the gas-phase ion-pair formation e⁻ + InMe3(CO) → InMe2(CO)⁺ + CH3⁻ + e⁻ was studied in PBE0-D3(BJ)//ωB97X-D3(BJ) (remark: not checked against measurements), where its thermochemical threshold energy at 0 K equals 8.28 eV. Within PBE0-D3(BJ)//ωB97X-D3(BJ), the gas-phase dissociative ionization e⁻ + Ni(MeCp)H → NiH⁺ + MeCp + 2 e⁻ (remark: not checked against measurements) is found to have a thermochemical threshold energy at 0 K of 11.24 eV.